Computed values

Crystal; Symmetry; Functional; Remark; top zone-centre optical mode [cm⁻¹]
Cd2ScPd2; C2/m; r2SCAN; without LO-TO splitting; 217